Calculated properties

Crystal & Symmetry & Case & Method & Remark & Result \\
\hline
CsGaTa₉Te₄ & P4/mmm & - & r²SCAN & - & calculated density 10.71 g/cm3; E_compound − E_competing phases 156 meV atom⁻¹; cohesive energy Ec 5.86 eV/atom; electronic DOS g(EF) 0.58 per eV per atom \\
Be₂CuPt & Fm3̄m & (110) face & r²SCAN & - & specific surface energy 1.7 J/m² \\
K2Ga6Sn7Sb4 & F-43m & (111) surface & r2SCAN+rVV10 & may be polar & specific surface energy 0.6 J/m² \\
Co₇Si₄Ti₄ & P4₂/nmc & - & r²SCAN & - & calculated density 6.58 g/cm3; E_compound − E_competing phases 26 meV atom⁻¹; cohesive energy Ec 5.37 eV/atom; electronic DOS g(EF) 0.26 per eV per atom \\
InNa₂S₄Sc & P2/m & - & the study of doping limits (r2SCAN, against HSE06's band edges) & - & lowest Fermi level attainable by p-type doping, referenced to the VBM 0.47 eV; n-type dopability limit below the conduction-band minimum (CBM) -0.15 eV; higher of the two doping limits, each measured into the gap from its band edge 0.47 eV \\
As₄Fe₈GaKMn₂ & P4/m & - & r²SCAN & - & calculated bandgap 0.0 eV \\
C₈ScZr₇ & Fm3̄m & (100) face & r²SCAN & - & specific surface energy 1.7 J/m² \\
Ni₃O₂₀Ta₇ & Cmmm & neutral point defect V_O, in the oxygen-rich limit & r²SCAN & - & E_f 4.8 eV \\